First-principles data

Cs6Au2IBr3 in C2
functional: r²SCAN
heat of formation: -1.47 eV atom⁻¹

L10 VIr in P4/mmm
functional: AM05
heat of formation: -0.49 eV atom⁻¹

Y4ZrNbZn6 in C2/m
functional: SevenNet-l3i5 (machine-learned potential)
heat of formation: -0.26 eV atom⁻¹

MAX-phase niobium germanium carbide
functional: PET-OMAD-S (machine-learned potential)
heat of formation: -0.63 eV atom⁻¹

Rb2NaRhBr6 (rubidium sodium rhodium bromide) in P-3m1, trigonal
functional: optB88-vdW
heat of formation: -1.52 eV atom⁻¹

TaNiCo2Cu2 in Imm2
functional: optB88-vdW
heat of formation: 0.01 eV atom⁻¹

Sr-Pt-Sn compound Sr2Pt3Sn in R-3m, rhombohedral
functional: PET-OMat-S (machine-learned potential)
heat of formation: -0.82 eV atom⁻¹

WMoIrNi in Pmmm
functional: r²SCAN
heat of formation: -0.12 eV atom⁻¹

HfTa3C2As2 in P3m1, trigonal
functional: r²SCAN
heat of formation: -0.83 eV atom⁻¹

Yb-Ni-Au compound YbNi4Au in F-43m, cubic
functional: r²SCAN
remark: doubtful
heat of formation: -0.29 eV atom⁻¹

BiGaAlAs3 (bismuth gallium aluminum arsenide) in C2221, orthorhombic
functional: LDA
heat of formation: -0.07 eV atom⁻¹

Ga3AlN2As2 in Cm, monoclinic
functional: SCAN+rVV10
remark: doubtful: it includes the strain energy of another functional's geometry
heat of formation: -0.35 eV atom⁻¹

MgPb2SnTe2S2 in P2/m, monoclinic
functional: r²SCAN+rVV10
heat of formation: -0.62 eV atom⁻¹

CsLiPdF6 (cesium lithium palladium fluoride) in P312, trigonal
functional: HSE
heat of formation: -2.19 eV atom⁻¹

Al5P3Sb2 in I-4m2, tetragonal
functional: PET-OMat-S (machine-learned potential)
heat of formation: -0.38 eV atom⁻¹

Ta8Si3C in P422, tetragonal
functional: GGA-PBEsol
heat of formation: -0.43 eV atom⁻¹

YGaN2 (yttrium gallium nitride) in I-42d, tetragonal
functional: LDA
remark: doubtful: it includes the strain energy of another functional's geometry
heat of formation: -1.37 eV atom⁻¹

Ga6PAs5 in P3m1, trigonal
functional: r²SCAN
heat of formation: -0.45 eV atom⁻¹

Li-Zr-Pt-Ga compound LiZrPtGa in F-43m, cubic
functional: PET-OMat-S (machine-learned potential)
heat of formation: -0.84 eV atom⁻¹

Rb2Cd2SnTe4 (rubidium cadmium tin telluride) in C2/m, monoclinic
functional: GGA-PBEsol
heat of formation: -0.61 eV atom⁻¹

GaAlBAs3 in C2221
functional: r²SCAN
heat of formation: -0.29 eV atom⁻¹

K2PtCl6-type K2RuBr6
functional: GGA-PBEsol
heat of formation: -1.09 eV atom⁻¹

Sr-Ag compound Sr2Ag in Pnnm, orthorhombic
functional: HSE
heat of formation: -0.13 eV atom⁻¹

Ti6BP2 in P-62m
functional: r²SCAN+rVV10
heat of formation: -1.05 eV atom⁻¹

CaInAlF6 in P312
functional: optPBE-vdW
heat of formation: -3.42 eV atom⁻¹

SrRuCdH6 in R3m
functional: WC
heat of formation: -0.34 eV atom⁻¹

LiAuP2 (lithium gold phosphide) in Cm, monoclinic
functional: TM
heat of formation: -0.24 eV atom⁻¹

Ga-Sn compound Ga5Sn in Cmmm, orthorhombic
functional: HSE
remark: doubtful: it relaxed to a cell whose proportions differ from the given one's by over 8%
heat of formation: 0.08 eV atom⁻¹

NaCa2AsO in P4/mmm
functional: r²SCAN
heat of formation: -1.89 eV atom⁻¹

Pb3SnSe4 (lead tin selenide) in P4/mmm, tetragonal
functional: HSE
heat of formation: -0.55 eV atom⁻¹

Ga4AlAs3Sb2 in R3m, rhombohedral
functional: r²SCAN+SOC
heat of formation: -0.36 eV atom⁻¹

SrLa2O4 (strontium lanthanum oxide) in C2/m, monoclinic
functional: r²SCAN
remark: doubtful: it includes the strain energy of another functional's geometry
heat of formation: -3.40 eV atom⁻¹